Computed values

Compound & Case & Theory & Remark & NQCC C_Q for ¹⁷O [MHz] \\
\hline
amorphous InGaZnO4 of low density (5.24 g/cm³) & O atom (bonded to 1 In and 2 Ga; 3.30 Å from the defect) at an O vacancy holding one H (charge -1; as H on metal; the missing O was bonded to 1 Ga and 2 Zn; nearest metals Zn at 1.3 Å, Zn at 1.6 Å, Ga at 1.7 Å, In at 3.1 Å and Zn at 3.5 Å) & HSE06 on r2SCAN geometries & such values missed their lab check; a learned potential made the glass; metals trap two of the electrons, and in HSE06 such forms are almost never as stable as charge +1 & 4.59 \\